Simulation summary

anisotropic Eliashberg theory in PBEsol run on ThBe2Si2 in I4/mmm, No. 139 finished: anisotropic Eliashberg T_c = 2.8 K
PBEsol run on YAgCd in P-62m, (0001) surface finished: surface energy γ = 1.18 J m-2
strained cells' levels (r²SCAN, without spin-orbit coupling) run on LiRhSeS in P3m1, No. 156, temperature: 300, bands: hse06, carriers: holes, doping: 19 finished: valence-band deformation potential = 0.9 eV
r²SCAN+rVV10 run on RbCl5 in I4/mmm finished: mean atomic volume = 31.2 A^3/atom